Simulation summary

Calculations on GaNiMn2N in P4/mmm with SevenNet-l3i5 (machine-learned potential) yield an elastic constant C44 of 32.75 GPa.
Calculations on w-BN in P63mc with DFT (LDA) (remark: doubtful: it includes the strain energy of another functional's geometry) yield a total energy with respect to the P63/mmc structure of -43.21 meV per atom.
Calculations on calcite CaCO3 in R-3c (+0.75% shear strain between [1-100] and [0001]) with LAK yield a strain energy of 0.093 meV per atom and a shear stress of 0.325 GPa.
With MACE-MPA-0 (machine-learned potential), we obtain for Cd3SSe2 in Cm (ε_[001] = -1%, uniaxial) a strain energy of 0.521 meV per atom and an axial stress under uniaxial loading (tensile positive) of -0.575 GPa.
With GW (G0W0@PBEsol), we obtain for CuPt-ordered Ga0.5Al0.5As (biaxially strained by +2% in the (0001) plane) a theoretical band gap of 0.97 eV.
With DFT-PBEsol, we obtain for orthorhombic perovskite NbKO3 (under +2.25% shear between [100] and [010]) (remark: doubtful) an average nearest-neighbour interatomic distance of 2.077 Å and a longest K–X distance (X = first-shell neighbor) of 2.960 Å.
With PW91, we obtain for hcp Pd in P63/mmc a density of states within about 0.2 eV of the Fermi energy of 2.290 states/eV per atom.
With DFT-PBE, we obtain for GaPt6Ni in P4/mmm (remark: doubtful) a maximum atom-resolved spin moment of 0.595 μB.
With DFT (LDA), we obtain for Ag2CuSn in Pm a formation energy from the elements of 0.06 eV per atom.
With PET-MAD-S 1.6 (machine-learned potential), we obtain for Ca2MoWO8 in I-4 a lowest optical phonon frequency at Γ (imaginary shown as negative) of 97.07 cm-1.
Calculations on ordered Hf0.5Zr0.5O2 in P-4m2 (ε_[001] = +1.6%, uniaxial) with DFT-PBE yield a strain energy of 1.940 meV per atom and an axial stress under uniaxial loading (tensile positive) of 3.697 GPa.
With DFT-PBEsol, we obtain for Mn2CoNi in P4/mmm a magnetization M of 2.16 μB per atom.